Simulation summary

Within MACE-MPA-0 (machine-learned potential), a neutral Ni monovacancy (VNi) (site 1 of 5) in Ni8Ge3Si (space group Imm2, no. 44) (36-atom supercell, referenced to the pure elements) is found to have a ΔE_f of 0.0 eV.
A neutral W vacancy (site 1 of 3) in W3VS4Se4 (space group Cm) (24-atom cell, from the pure elements) was studied in rVV10, where its ΔE_f equals 4.4 eV.
Within DFT-PBEsol, a neutral N monovacancy (VN) (site 1 of 7) in Al8N7P (space group Cm, no. 8) (32-atom supercell, referenced to the pure elements) is found to have a ΔE_f of 5.0 eV.
Within mBEEF, a neutral Co monovacancy (VCo) in a sheet of CoCl3 (32-atom host supercell, Cl-rich regime) (remark: doubtful: it includes the strain energy of another functional's geometry) is found to have a ΔE_f of 3.8 eV.
A neutral native Ti interstitial (Ti_i) in HfTiSi (space group Pnma, no. 62) (24-atom supercell, referenced to the pure elements) was studied in DFT (LDA) (remark: doubtful: it includes the strain energy of another functional's geometry), where its ΔE_f equals 3.4 eV.
A neutral Al-on-Ti antisite defect (AlTi) (site 5 of 6) in Ti6Cu5Al (space group P4mm, no. 99) (48-atom supercell, referenced to the pure elements) was studied in DFT-PBEsol, where its ΔE_f equals -0.1 eV.
A neutral Te monovacancy (VTe) (site 2 of 2) in Ge3SSeTe (space group P1, no. 1) (36-atom supercell, referenced to the pure elements) was studied in MS-PBEl (remark: doubtful: it includes the strain energy of another functional's geometry), where its ΔE_f equals 1.6 eV.
Within DFT-r2SCAN, a neutral Co vacancy in Zr2CoZn (space group P4/mmm) (32-atom cell, from the pure elements) is found to have a ΔE_f of 1.7 eV.